Compound; Space group; Theory; Remark; Result
WRhPd6; P4/mmm, No. 123; DFT-HSE06; -; density of states N(E) averaged over approximately EF ± 0.4 eV 0.618 states/eV per atom
FeBiO4; I41md, No. 109; DFT-HSE06; doubtful: a missing or small moment may come from starting with too little spin, or none; maximum local spin moment 2.903 μB